First-principles data

Au2 Ru1 Y3 (P4/mmm), neutral Au on the Y site (AuY) (8-fold site), pure-element reservoirs, 24-atom supercell by r²SCAN (remark: doubtful) -> defect formation energy 1.26 eV
Ir1 Ru5 V2 (Amm2), neutral Ru on the vanadium site (Ru_V) (site 2 of 2), pure-element reservoirs, 32-atom supercell by PET-OMAD-S (machine-learned potential) -> defect formation energy 0.54 eV
Cr1 Ru3 (Imm2), neutral missing Cr atom (VCr), 36-atom cell, Cr-rich growth conditions by r²SCAN -> defect formation energy 1.99 eV
ordered Sn0.25Si0.25Ge0.5 (P-4m2), neutral missing Sn atom (VSn), pure-element reservoirs, 32-atom supercell by vdW-DF-C09 (remark: doubtful: it includes the strain energy of another functional's geometry) -> defect formation energy 1.35 eV
Hf1 S4 Sn1 (P-3m1), neutral missing Hf atom (VHf), pure-element reservoirs, 36-atom supercell by HSE06+D3(BJ) (remark: doubtful: it includes the strain energy of another functional's geometry) -> defect formation energy 7.86 eV
ordered Si0.5Ge0.5 (R3m), neutral missing Si atom (VSi) (site 1 of 8), 48-atom cell, Si-rich growth conditions by PET-MAD-S 1.6 (machine-learned potential) -> defect formation energy 2.72 eV
B4 Sc1 Y1 (P6/mmm), neutral interstitial C atom (C_i), pure-element reservoirs, 24-atom supercell by HSE06 (remark: doubtful: it includes the strain energy of another functional's geometry) -> defect formation energy 2.49 eV
Pb1 Yb1 (P4/mmm), neutral missing Yb atom (VYb), 32-atom cell, Pb-rich growth conditions by PBEsol -> defect formation energy 0.40 eV
Fe1 Ni6 Rh1 (P4/mmm), neutral Rh on the Fe site (RhFe), pure-element reservoirs, 32-atom supercell by PBEsol -> defect formation energy 0.41 eV
Ni2 Pt1 Sn4 (R-3m), neutral missing Sn atom (VSn) (10-fold site), pure-element reservoirs, 28-atom supercell by PET-MAD-S 1.6 (machine-learned potential) -> defect formation energy 1.35 eV
PuO (R-3m), neutral O vacancy, 28-atom cell, Pu-rich by PBEsol -> defect formation energy 0.77 eV
Ba1 Na1 Nb2 O6 (Cmmm), neutral O interstitial (O_i), pure-element reservoirs, 30-atom supercell by PBEsol -> defect formation energy -1.01 eV
Ca2 Sn1 Zn1 (P4/mmm), neutral Ca on the Sn site (CaSn), pure-element reservoirs, 32-atom supercell by HSE06 (remark: doubtful: it includes the strain energy of another functional's geometry) -> defect formation energy 1.75 eV
Al1 S1 Zr3 (Cmcm), neutral Al on the Zr site (AlZr) (15-fold site), pure-element reservoirs, 30-atom supercell by AM05 (remark: doubtful: it includes the strain energy of another functional's geometry) -> defect formation energy 1.83 eV
Bi2 Pt1 Sr6 (P-62m), neutral Pt on the Bi site (PtBi), pure-element reservoirs, 27-atom supercell by HSE06 (remark: doubtful: it includes the strain energy of another functional's geometry) -> defect formation energy 0.97 eV
Ag3 Pd1 (P6_3/mmc), neutral Pd on the Ag site (PdAg), 24-atom cell, Pd-rich growth conditions by r²SCAN -> defect formation energy -0.05 eV